| formula | system | method | remark | result |
|---|---|---|---|---|
| a-HfO2 (6.7 OH/nm²) | reaction O-H* + HfCp(NMe2)3 → O-Hf(C5H5)(NMe2)2* + HNMe2 (HfCp(NMe2)3 = (cyclopentadienyl)tris(dimethylamido)hafnium) at a full inhibitor layer of 1-octanethiol (bound by OctSH + OH* → C8H17S* + H2O; 4.2 per nm²), 1.19 nm² surface unit cell, gas-phase pressure of 10 Pa | transition-state theory on optB88-vdW//r²SCAN+rVV10 | not checked against measurements; from a constrained structure, not a true saddle; one patch of a glass that a learned potential made; the final products' energy is unknown; with estimated vibrations | log10 of the net rate per site in s⁻¹ at 150 °C, ignoring competing reactions -155.2; log10 of the net rate per site in s⁻¹ at 250 °C, ignoring competing reactions -126.9; log10 of the net rate per site in s⁻¹ at 350 °C, ignoring competing reactions -107.7 |
| amorphous TiO2 with 4.1 OH per nm² | reaction O-H* + TiCl4 → O-TiCl3* + HCl at a full inhibitor layer of acetylacetone (enol) (bound by Hacac + OH* → C5H7O2* + H2O; 2.0 per nm²), 1.46 nm² cell | HSE06-D3(BJ)//r²SCAN+rVV10 | not checked against measurements; from a constrained structure, not a true saddle; one patch of a glass that a learned potential made; the products lie above the transition state | ΔE‡ relative to the separated reactants -0.94 eV; ΔE‡ shift of the TS level by the inhibitor (inhibited − uninhibited, best site on each) 0.35 eV |
| TiN(100) (clean surface) | reaction [C2H5S]* + MoCl5 → Cl* + [C2H5S]MoCl4* at a full inhibitor layer of diethyl disulfide (bound by Et2S2 → 2 C2H5S*; 2.8 per nm²), 1.78 nm² of surface per supercell | optB88-vdW//r²SCAN+rVV10 | not checked against measurements; the top may be a constrained point on the way into the layer | ΔE‡ relative to the separated reactants -0.82 eV |
| bare ruthenium(0001) | reaction [C4H9S]* + Ru(acac)2(CO)2 → [C4H9S]Ru(acac)2(CO)* + CO (Ru(acac)2(CO)2 = bis(acetylacetonato)dicarbonylruthenium) at a full inhibitor layer of butanethiol (bound by BuSH → C4H9S* + ½ H2; 5.7 per nm²), less one molecule per cell,, 1.57 nm² surface unit cell, gas-phase pressure of 10 Pa | transition-state theory on rev-vdW-DF2//r²SCAN+rVV10 | not checked against measurements; from a constrained structure, not a true saddle; with estimated vibrations | log10 of the surface reaction rate constant relative to the adsorbed state, k in s⁻¹, T = 250 °C -36.4 |
| amorphous SiO2 with 4.1 OH per nm², carrying the product of O-H* + CoCp(CO)2 → O-Co(CO)2* + CpH | H2 adsorbed, 1.45 nm² cell | transition-state theory on rev-vdW-DF2//r²SCAN+rVV10 | not checked against measurements; one patch of a glass that a learned potential made; the precursor's own reaction is doubtful; the slab has a lower form | log10[k_des,mol (s⁻¹)] at 150 °C 12.5; log10[k_des,mol (s⁻¹)] at 250 °C 12.4; log10[k_des,mol (s⁻¹)] at 350 °C 12.3; log10[k_des,mol (s⁻¹)] at 450 °C 12.2 |
| bare cobalt(0001) | reaction Si(nPr)(OMe)3 → Si(nPr)(OMe)2* + OMe* (Si(nPr)(OMe)3 = trimethoxy(propyl)silane), 1.47 nm² surface unit cell, gas-phase pressure of 10 Pa | transition-state theory on optB88-vdW//r²SCAN+rVV10 | r2SCAN+rVV10 missed its lab check on sticking probabilities; a higher saddle may lie on the way; a lower path may exist; the product can fall back, so it assumes a further step that takes 1 s | log10 of the net rate per site in s⁻¹ at 150 °C, ignoring competing reactions -1.3; log10 of the net rate per site in s⁻¹ at 250 °C, ignoring competing reactions -4.1; log10 of the net rate per site in s⁻¹ at 350 °C, ignoring competing reactions -6.0; log10 of the net rate per site in s⁻¹ at 450 °C, ignoring competing reactions -7.3 |
| bare Cu(111) | reaction TiI4 → TiI3* + I* at a full inhibitor layer of aniline (bound by aniline → C6H6N* + ½ H2; 5.4 per nm²), less one molecule per cell,, 1.48 nm² cell, gas at 10 Pa | transition-state theory on r²SCAN+rVV10 | not checked against measurements; with estimated vibrations | Arrhenius E_a of the reaction from the adsorbed state at 400 °C 0.67 eV; base-10 logarithm of the Arrhenius A factor for reaction from the adsorbed precursor state in s⁻¹ at 400 °C 13.1; log10 of the surface reaction rate constant relative to the adsorbed state, k in s⁻¹, T = 400 °C 8.1; lg(k_rev/s⁻¹), T = 400 °C 5.0; log10 of the forward rate per site in s⁻¹ at 400 °C, ignoring the reverse reaction -2.9 |
| amorphous Al2O3 with 7.2 OH per nm² | bis(acetylacetonato)dioxomolybdenum adsorbed on a full inhibitor layer of acetylacetone (enol) (bound by Hacac + OH* → C5H7O2* + H2O; 3.6 per nm²), less one molecule per cell,, 1.11 nm² cell | ωB97M-V//r²SCAN+rVV10 | not checked against measurements; crowded by its periodic images; one patch of a glass that a learned potential made; the slab has a lower form | molecular adsorption energy, E(surface + molecule) − E(surface) − E(molecule) -1.22 eV |
| amorphous Si3N4 with 4.3 F and 4.3 NH per nm² | reaction RuCp2 → Ru(C5H5)* + C5H5* (opening one of the surface's Si-N bonds; RuCp2 = bis(cyclopentadienyl)ruthenium), 1.16 nm² cell, gas at 10 Pa | transition-state theory on optB88-vdW//r²SCAN+rVV10 | r2SCAN+rVV10 missed its lab check on sticking probabilities; a higher saddle may lie on the way; crowded by its periodic images; its edge-sharing tetrahedra may be unusually reactive; one patch of a glass that a learned potential made; the product can fall back, so it assumes a further step that takes 1 s; the saddle covers only part of the step; the slab has a lower form; with estimated vibrations | log10 of the net rate per site in s⁻¹ at 150 °C, ignoring competing reactions -32.0; log10 of the net rate per site in s⁻¹ at 250 °C, ignoring competing reactions -28.3; log10 of the net rate per site in s⁻¹ at 350 °C, ignoring competing reactions -25.8; log10 of the net rate per site in s⁻¹ at 450 °C, ignoring competing reactions -24.0 |
| bare tungsten(110) | Mo(C6H6)2 adsorbed on a full inhibitor layer of butanethiol (bound by BuSH → C4H9S* + ½ H2; 6.1 per nm²), less one molecule per cell,, 1.48 nm² surface unit cell, gas-phase pressure of 10 Pa | transition-state theory on rev-vdW-DF2//r²SCAN+rVV10 | not checked against measurements; a structure isn't fully relaxed; the reference layer relaxed to a lower form; with estimated vibrations | log10(θ) at adsorption-desorption equilibrium for the intact molecule, 250 °C, reactions ignored -9.5 |
| Si0.5Ge0.5(100) with OH on each dimer's Si and H on its Ge, on alternate sides of the row | reaction O-H* + MoOCl4 → O-MoOCl3* + HCl, 1.22 nm² surface unit cell, gas-phase pressure of 10 Pa | transition-state theory on r²SCAN+rVV10 | this method missed its lab check on sticking probabilities; an electron probably moves on adsorption; one random arrangement of the alloy | log10 of the net rate per site in s⁻¹ at 150 °C, ignoring competing reactions 2.8; log10 of the net rate per site in s⁻¹ at 250 °C, ignoring competing reactions 4.0; log10 of the net rate per site in s⁻¹ at 350 °C, ignoring competing reactions 4.1; log10 of the net rate per site in s⁻¹ at 450 °C, ignoring competing reactions 4.1 |
| hydroxylated (0001) surface of hexagonal La2O3 with 10.0 OH groups per nm² | Mo(CO)6 adsorbed, 1.20 nm² of surface per supercell | rev-vdW-DF2//r²SCAN+rVV10 | not checked against measurements; a lower, reacted state exists; the slab has a lower form; the surface has many forms, and lower ones may exist | molecular adsorption energy, E(surface + molecule) − E(surface) − E(molecule) -0.38 eV |
| AlN(0001), with NH2 on three in four of the top Al atoms and NH3 on the rest, carrying the product of Ru(C6H6)(chd) → Ru(C6H6)* + chd | H2 adsorbed, 1.00 nm² of surface per supercell | r²SCAN+rVV10 | its electronic state is in doubt; the polar slab has an unscreened field; the precursor's own reaction is doubtful; the reference surface relaxed to a lower form | Δμ per cell on adsorption (positive for positive end outward) -0.01 e Å; zero-point energy correction to the adsorption energy 0.06 eV |
| clean TiSi2(001) with the C54 structure | reaction C5H13O2Si* + H2O → C5H14O3Si + H* at a full inhibitor layer of trimethoxy(propyl)silane (bound by Si(nPr)(OMe)3 → SiC5H13O2* + CH3O*; 1.3 per nm²), 1.57 nm² surface unit cell, gas-phase pressure of 10 Pa | transition-state theory on optB88-vdW//r²SCAN+rVV10 | r2SCAN+rVV10 missed its lab check on layers' densities and losses; a higher saddle may lie on the way; other bonds change too; the slab has a lower form; with estimated vibrations | log10 of the surface reaction rate constant relative to the adsorbed state, k in s⁻¹, T = 250 °C 4.9 |
| bare iridium(111) | reaction HfCp(NMe2)3 → Hf(C5H5)(NMe2)2* + NMe2* (HfCp(NMe2)3 = (cyclopentadienyl)tris(dimethylamido)hafnium), 1.02 nm² surface unit cell, gas-phase pressure of 10 Pa | transition-state theory on optB88-vdW//r²SCAN+rVV10 | r2SCAN+rVV10 missed its lab check on sticking probabilities; a higher saddle may lie on the way; crowded by its periodic images; no saddle was found; the adsorbed molecule has a nearly broken bond; the path is probably at a poor site; the product can fall back, so it assumes a further step that takes 1 s | log10 of the net rate per site in s⁻¹ at 150 °C, ignoring competing reactions -5.7; log10 of the net rate per site in s⁻¹ at 250 °C, ignoring competing reactions -4.9; log10 of the net rate per site in s⁻¹ at 350 °C, ignoring competing reactions -4.4; log10 of the net rate per site in s⁻¹ at 450 °C, ignoring competing reactions -4.0 |
| Ge(100)-2×1:H, with a single H on every dimer atom | reaction Ge-H* + Si2H6 → Ge-SiH2(SiH3)* + H2, 1.28 nm² surface unit cell, gas-phase pressure of 10 Pa | transition-state theory on ωB97M-V//r²SCAN+rVV10 | not checked against measurements; other bonds change too | base-10 logarithm of the product desorption rate constant in s⁻¹ at 250 °C 12.6 |
| amorphous Ta2O5 with 4.7 OH/nm² after Mo(cht)(CO)3 → Mo(cht)(CO)2* + CO | reaction Mo(cht)(CO)2* + H2 → Mo(cht)(CO)2(H2) (which leaves the surface), 1.27 nm² surface unit cell, gas-phase pressure of 10 Pa | transition-state theory on r²SCAN+rVV10 | not checked against measurements; one patch of a glass that a learned potential made; the slab has a lower form | Arrhenius E_a of the reaction from the adsorbed state at 250 °C 0.84 eV; base-10 logarithm of the Arrhenius A factor for reaction from the adsorbed precursor state in s⁻¹ at 250 °C 12.8; log10 of the surface reaction rate constant relative to the adsorbed state, k in s⁻¹, T = 250 °C 4.7; lg(k_rev/s⁻¹), T = 250 °C 10.1; Arrhenius activation energy for product desorption into the gas phase at 250 °C 1.07 eV; log10 of the pre-exponential of the product desorption step in s⁻¹ at 250 °C 18.7 |
| hydroxylated m-ZrO2(-111) with 4.5 bridging OH/nm² | reaction O-H* + Ru(cymene)(chd) → O-Ru(cymene)(chd·H)* (Ru(cymene)(chd) = (1,3-cyclohexadiene)(p-cymene)ruthenium), 1.33 nm² surface unit cell, gas-phase pressure of 10 Pa | transition-state theory on r²SCAN+rVV10 | this method missed its lab check on sticking probabilities; a lower path may exist; the product can fall back, so it assumes a further step that takes 1 s; the saddle may be that of another motion; with estimated vibrations | log10 of the net rate per site in s⁻¹ at 150 °C, ignoring competing reactions -13.4; log10 of the net rate per site in s⁻¹ at 250 °C, ignoring competing reactions -13.8; log10 of the net rate per site in s⁻¹ at 350 °C, ignoring competing reactions -14.0; log10 of the net rate per site in s⁻¹ at 450 °C, ignoring competing reactions -14.2 |
| bare Pt(111) | reaction Hf(NMe2)4 → C8H23HfN4* + H* (by C-H scission; Hf(NMe2)4 = tetrakis(dimethylamido)hafnium) at a full inhibitor layer of acetic acid (bound by AcOH → C2H3O2* + ½ H2; 7.2 per nm²), 1.67 nm² cell, gas at 10 Pa | transition-state theory on rev-vdW-DF2//r²SCAN+rVV10 | not checked against measurements; a product has no bond to the surface, and might desorb; an inhibitor lifts off the surface, over an unknown barrier; an unconfirmed saddle; includes a rearrangement of the surface; the inhibitors move aside, over an unknown barrier; with estimated vibrations | lg(k_rev/s⁻¹), T = 250 °C -1.5 |
| bare NiSi(010), in the setting Pnma, whose b is the shortest axis | reaction Ru(tmm)(CO)3 → Ru(tmm)(CO)2* + CO* (Ru(tmm)(CO)3 = tricarbonyl(trimethylenemethane)ruthenium) at a full inhibitor layer of butanethiol (bound by BuSH → C4H9S* + H*; 4.4 per nm²), less one molecule per cell,, 1.13 nm² cell, gas at 10 Pa | transition-state theory on optB88-vdW//r²SCAN+rVV10 | not checked against measurements; the reference layer relaxed to a lower form; the slab has a lower form; with estimated vibrations | Arrhenius E_a of the reaction from the adsorbed state at 250 °C 2.16 eV; log10 of the surface reaction rate constant relative to the adsorbed state, k in s⁻¹, T = 250 °C -9.8; lg(k_rev/s⁻¹), T = 250 °C 0.3; log10 of the forward rate per site in s⁻¹ at 250 °C, ignoring the reverse reaction -20.7 |
| amorphous WO3 with an OH density of 4.1 nm⁻², as a model of native W oxide | H2 adsorbed on a full inhibitor layer of acetic acid (bound by AcOH + OH* → C2H3O2* + H2O; 3.4 per nm²), 1.46 nm² of surface per supercell | transition-state theory on HSE06-D3(BJ)//r²SCAN+rVV10 | r2SCAN+rVV10 missed its lab check on layers' densities and losses; one patch of a glass that a learned potential made; the reference surface relaxed to a lower form | Arrhenius activation energy for molecular desorption (250 °C) 0.03 eV; log10[k_des,mol (s⁻¹)] at 150 °C 12.3; log10[k_des,mol (s⁻¹)] at 250 °C 12.4; log10[k_des,mol (s⁻¹)] at 350 °C 12.4; log10[k_des,mol (s⁻¹)] at 450 °C 12.4 |
| Cu2O(100) with 5.6 bridging OH/nm² (model of native copper oxide) | reaction O-H* + HfCl4 → O-HfCl3* + HCl at a full inhibitor layer of bis(dimethylamino)dimethylsilane (bound by SiMe2(NMe2)2 + H* → SiC4H12N* + C2H7N; 1.4 per nm²), less one molecule per cell,, 1.43 nm² of surface per supercell | HSE06-D3(BJ)//r²SCAN+rVV10 | not checked against measurements | reaction energy to the fully separated products, referenced to the separated reactants -1.15 eV |
| wurtzite CoO(0001) with 5.7 bridging OH per nm² (a model of cobalt's native oxide) | tricarbonyl(trimethylenemethane)ruthenium adsorbed on a full inhibitor layer of butylphosphonic acid (bound by BuPO3H2 → PC4H10O3* + H*; 2.8 per nm²), less one molecule per cell,, 1.40 nm² cell | HSE06-D3(BJ)//r²SCAN+rVV10 | not checked against measurements | molecular adsorption energy, E(surface + molecule) − E(surface) − E(molecule) -0.98 eV |
| amorphous MoO3 with an OH density of 4.1 nm⁻², as a model of native Mo oxide | reaction O-H* + Ru(EtCp)2 → O-Ru(EtCp)* + EtCpH (Ru(EtCp)2 = bis(ethylcyclopentadienyl)ruthenium) at a full inhibitor layer of ethanol (bound by EtOH + OH* → C2H5O* + H2O; 3.4 per nm²), 1.46 nm² surface unit cell, gas-phase pressure of 10 Pa | transition-state theory on r²SCAN+rVV10 | not checked against measurements; its electronic state is in doubt; one patch of a glass that a learned potential made; with estimated vibrations | base-10 logarithm of the Arrhenius A factor for reaction from the adsorbed precursor state in s⁻¹ at 250 °C 13.2 |